When CrCo$_5$ (Cmmm, #65) is calculated with DFT-PBEsol (remark: doubtful), the near-Fermi-level density of states (DOS, window half-width ≈ 0.2 eV) is 1.334 states/eV per atom, the spin polarisation in the vicinity of the Fermi level is -35.19 %, the isotropic shear modulus μ (Hill approximation) is 134.6 GPa, the Young's modulus (Voigt–Reuss–Hill average) is 334.8 GPa, the maximum spin magnetic moment on a single atom is 1.451 μB and the Hill-averaged Poisson ratio is 0.244.

We ran DFT (LDA) on Tl$_2$H$_2$I$_3$Br (Fmm2, #42) and found that its calculated lowest direct bandgap is 1.218 eV.